We ran r2SCAN on Rh2GaAl8 [C2/m] and found that its Bader volume averaged over Rh sites is 33.0 Å3, its Bader volume averaged over Ga sites is 22.4 Å3 and its Bader volume averaged over Al sites is 9.8 Å3.
When C7H7NO6Sr [P-1] is calculated with r²SCAN+rVV10, the Bader volume averaged over Sr sites is 16.8 Å3, the Bader volume averaged over C sites is 8.7 Å3, the Bader volume averaged over O sites is 16.9 Å3, the Bader volume averaged over N sites is 15.7 Å3 and the Bader volume averaged over H sites is 3.3 Å3.
We ran r²SCAN+rVV10 on C7H5CuN4S [P21/c] and found that its Bader volume averaged over Cu sites is 13.5 Å3, its Bader volume averaged over C sites is 10.9 Å3, its Bader volume averaged over N sites is 11.5 Å3, its Bader volume averaged over H sites is 6.8 Å3 and its Bader volume averaged over S sites is 24.7 Å3.
When In2Ta2NbSe6 [R32] is calculated with r2SCAN, the Bader volume averaged over In sites is 31.0 Å3, the Bader volume averaged over Ta sites is 14.6 Å3, the Bader volume averaged over Nb sites is 14.4 Å3 and the Bader volume averaged over Se sites is 26.9 Å3.
We ran r2SCAN on delafossite silver indium oxide and found that its Bader volume averaged over Ag sites is 21.3 Å3, its Bader volume averaged over In sites is 11.7 Å3 and its Bader volume averaged over O sites is 13.0 Å3.
When Ni3RhIr2 [Fddd] is calculated with r2SCAN, the Bader volume averaged over Ni sites is 9.8 Å3, the Bader volume averaged over Rh sites is 13.6 Å3 and the Bader volume averaged over Ir sites is 15.4 Å3.
We ran r2SCAN on SrPtGe2 [Cmcm] and found that its Bader volume averaged over Sr sites is 18.7 Å3, its Bader volume averaged over Pt sites is 25.1 Å3 and its Bader volume averaged over Ge sites is 21.6 Å3.
We ran r²SCAN+U on SrCaNiWO6 [Pc] and found that its Bader volume averaged over Sr sites is 15.1 Å3, its Bader volume averaged over Ca sites is 11.8 Å3, its Bader volume averaged over Ni sites is 8.7 Å3, its Bader volume averaged over W sites is 8.4 Å3 and its Bader volume averaged over O sites is 12.6 Å3.